Simulation summary

We ran DFT (PBEsol) on Co$_2$IrNb in P4/mmm, No. 123 (+0.8% (110) biaxial strain) and found that its volume is 12.8 A^3/atom.